Calculated properties

| Formula | Symmetry | System | Theory | Remark | Result |
|---|---|---|---|---|---|
| BiOsNb | F-43m | - | MS2 | - | V/N 20.5 Å³ per atom |
| Ti5Ge | Cmmm | keeping the Ti5Sn lattice | PET-OMAD-S (machine-learned potential) | doubtful: it relaxed to a cell whose proportions differ from the given one's by over 8%; without LO-TO splitting | highest-frequency Γ mode without LO–TO splitting 235 cm⁻¹ |
| AlHfC2 | P4/mmm | +2.4% [001] uniaxial strain, lateral dimensions fixed | GGA-PBEsol | without LO-TO splitting | highest-frequency Γ mode without LO–TO splitting 600 cm⁻¹ |
| IrCaGe3 | I4mm | - | r²SCAN+SOC | - | formation energy from the elements -0.53 eV/atom |